Computed values

r2SCAN+rVV10 gives a Cl atom (in ClSn; bonded to Sn, and to 2 Cu of the surface) of reacted SnCl4 (split into Cl2Sn (on Cu) and 2 × Cl (on Cu)) on Cu(111) (clean surface) (coverage 1.14 × 10¹⁴ cm⁻²) (remark: other products may be lower) a bond length d(Cl-Sn) of 2.70 Å, a minimum Cl–Cu bond distance to the substrate of 2.41 Å, a longest adsorbate–surface Cl–Cu bond of 2.64 Å and a vertical position with respect to the top non-H surface atom prior to adsorption of 2.2 Å.